{"formula": "O at an interstitial site in low-density amorphous InGaZnO4, ρ = 5.53 g cm⁻³", "case": "at a site where it rests at charge 0 as a peroxide ion, with O bonded to Zn at 1.89 Å, In at 2.10 Å, and O bonded to Ga at 1.88 Å, Zn at 2.13 Å", "xc": "HSE", "remark": "a learned potential made the glass; not checked against measurements, and a related check on crystals missed; a single hole may be bound too weakly; one site in one model; includes a lasting rearrangement of the glass", "transition level below conduction band (0/-1) [eV]": 0.49, "transition level below conduction band (-1/-2) [eV]": 1.23, "transition level above valence band (0/-1) [eV]": 1.91, "transition level above valence band (-1/-2) [eV]": 1.18}